Calculations on cubic Al₈AuPt₃ [Pm3̄m] with hybrid DFT (HSE06) yield a DOS within ~0.4 eV of E_F of 0.322 states/eV per atom.

Calculations on alpha-zirconium [P6₃/mmc] with rev-vdW-DF2 yield a DOS within ~0.4 eV of E_F of 1.192 states/eV per atom.

With DFT (PBEsol), we obtain for HfZr5N6 [P-6m2] a DOS within ~0.4 eV of E_F of 0.266 states/eV per atom, a polycrystalline shear modulus in the Voigt-Reuss-Hill approximation of 159.8 GPa, a Hill Young's modulus E_H of 399.7 GPa, an elastic stiffness c11 of 509.6 GPa, an elastic stiffness c12 of 149.0 GPa and an elastic stiffness c13 of 134.9 GPa.

With r2SCAN+SOC, we obtain for tetragonal N₃Ti₂Zr [P4/mmm] a DOS within ~0.4 eV of E_F of 0.397 states/eV per atom.

With hybrid DFT (HSE06), we obtain for rhombohedral In₅Ni₆Sn [R32] (+2.25% shear, axes [0001] and [11̄00]) a DOS within ~0.4 eV of E_F of 0.348 states/eV per atom, a strain energy per atom of 1.357 meV/atom and a τ_shear of 1.131 GPa.

Calculations on α-diplatinum silicide with hybrid DFT (HSE06) yield a DOS within ~0.4 eV of E_F of 0.205 states/eV per atom.

Calculations on Sr2Ru4Ge2AsP [Amm2] with hybrid DFT (HSE06) yield a DOS within ~0.4 eV of E_F of 0.330 states/eV per atom, a polycrystalline shear modulus in the Voigt-Reuss-Hill approximation of 69.15 GPa, a Hill Young's modulus E_H of 163.8 GPa, a Γ-point frequency of the computational cell's topmost phonon branch of 394.1 cm^-1, a mixing enthalpy with respect to I4mm SrRu₂GeP and I4mm SrRu₂GeAs of -1.863 meV/atom and a Poisson's ratio (Hill) of 0.185.

Calculations on La4Pd3O8 [I4/mmm] (+1.6% biaxial strain in the (001) plane) with r2SCAN+SOC yield a DOS within ~0.4 eV of E_F of 0.152 states/eV per atom.

With rev-vdW-DF2, we obtain for tetragonal AgAu₂Zn [P4/mmm] a DOS within ~0.4 eV of E_F of 0.281 states/eV per atom.

Calculations on tetragonal Ag₆AuLiPt₄ [I4/mmm] with vdW-DF (remark: doubtful) yield a DOS within ~0.4 eV of E_F of 0.440 states/eV per atom.

Calculations on monoclinic Ag₂CaMg [C2/m] with DFT (r2SCAN) yield a DOS within ~0.4 eV of E_F of 0.454 states/eV per atom and a Γ-point frequency of the computational cell's topmost phonon branch of 241.0 cm^-1.

Calculations on Nb4Au3 [P6/mmm] with DFT (r2SCAN) yield a DOS within ~0.4 eV of E_F of 0.879 states/eV per atom.

Calculations on monoclinic ordered TiSi₀.₇₅Ge₀.₂₅ [Cm] with DFT (PBEsol) yield a DOS within ~0.4 eV of E_F of 0.469 states/eV per atom, a polycrystalline shear modulus in the Voigt-Reuss-Hill approximation of 92.75 GPa, a Hill Young's modulus E_H of 231.0 GPa, a Γ-point frequency of the computational cell's topmost phonon branch of 448.5 cm^-1, a mixing enthalpy with respect to Cmcm TiSi and Cmcm TiGe of 7.211 meV/atom and a Poisson's ratio (Hill) of 0.245.

With mBEEF, we obtain for monoclinic TaV₅ [C2/m] a DOS within ~0.4 eV of E_F of 1.599 states/eV per atom.

With DFT (PBEsol), we obtain for Au2TeSe [Cmc21] a DOS within ~0.4 eV of E_F of 0.325 states/eV per atom, a polycrystalline shear modulus in the Voigt-Reuss-Hill approximation of 10.81 GPa, a Hill Young's modulus E_H of 30.29 GPa, a Γ-point frequency of the computational cell's topmost phonon branch of 195.0 cm^-1, a Poisson's ratio (Hill) of 0.401 and a longitudinal sound speed in the polycrystalline material of 2.545 km s⁻¹.

Calculations on monoclinic C₃Ge₄Sn₃ [Cm] with hybrid DFT (HSE06) (remark: doubtful: the k-mesh, or the interpolation on it, may be too coarse) yield a DOS within ~0.4 eV of E_F of 0.186 states/eV per atom.